{"formula": "Sc6Ir5", "sg": "Immm, no. 71", "xc": "MACE-MPA-0 (machine-learned potential)", "ΔE_f [eV/atom]": -0.9}
{"formula": "Ti2Rh8Zn3InGa2", "sg": "I4/mmm, no. 139", "xc": "PET-MAD-S 1.6 (machine-learned potential)", "atomic volume [Å³/atom]": 14}
{"formula": "(11-20) Na5HCl4 surface", "sg": "R-3m, no. 166", "case": "5.8-Å-thick slab", "xc": "HSE", "calculated energy gap [eV]": 3.9}
{"formula": "Y2RuCo", "sg": "Fm-3m, no. 225", "xc": "r²SCAN", "atomic volume [Å³/atom]": 19}
{"formula": "ordered Cs0.5K0.5MgAs", "sg": "P4mm, no. 99", "xc": "LDA", "hole eff. mass (directional harmonic avg.) [m₀]": 0.590}
{"formula": "(11-20) Zr2AlC surface", "sg": "R-3m, no. 166", "case": "8.2-Å-thick slab", "xc": "r2SCAN+SOC", "mean density of states in a window of roughly ±0.2 eV centred on E_F [states/eV per atom]": 0.675}
{"formula": "NbCrN", "sg": "P4/nmm", "case": "P substituting for N, 1 in 8", "xc": "HSE", "mean density of states in a window of roughly ±0.4 eV centred on E_F [states/eV per atom]": 0.270}
{"formula": "YAlSn2", "sg": "P4/mmm, no. 123", "case": "neutral H(i) center, supercell size: 32 atoms", "xc": "r²SCAN", "mean density of states in a window of roughly ±0.4 eV centred on E_F [states/eV per atom]": 0.408}
{"formula": "In6Ga2Bi", "sg": "C2/m", "case": "(010) surface, 9.4 Å film", "xc": "r²SCAN", "electron work function [eV]": 4.1}
{"formula": "LaH2I", "sg": "R-3m, no. 166", "case": "2D form, 2 layers thick", "xc": "HSEsol", "electron affinity [eV]": 3.5}
{"formula": "(010) Na2AuCoO4 surface", "sg": "Amm2, no. 38", "case": "5.4-Å-thick slab", "xc": "PBEsol+U", "remark": "not the ground state", "max. atomic spin moment m_s [μB]": 1.737}
{"formula": "(10-10) CaLa2ZrO6 surface", "sg": "R-3, no. 148", "case": "3.4-Å-thick slab", "xc": "r²SCAN", "ionization potential [eV]": 4.6}
{"formula": "(100) BaCuSeF surface", "sg": "P4/nmm, no. 129", "case": "4.2-Å-thick slab", "xc": "HSE06+BSE", "ground-state direct-exciton binding energy [eV]": 1.291, "E_X (lowest bright state) [eV]": 0.708}
{"formula": "(110) MoRu2Ni2 surface", "sg": "I4mm, no. 107", "case": "5.5-Å-thick slab", "xc": "r2SCAN+rVV10", "γ_surf [J/m2]": 3.1}
{"formula": "SrNiGe2", "sg": "P2/m, no. 10", "case": "neutral Ni(i) center, supercell size: 32 atoms", "xc": "AM05", "mean density of states in a window of roughly ±0.4 eV centred on E_F [states/eV per atom]": 0.454}
{"formula": "(100) YPdAuAg surface", "sg": "I-4m2, no. 119", "case": "6.2-Å-thick slab", "xc": "GGA-PBEsol", "electron work function [eV]": 3.9}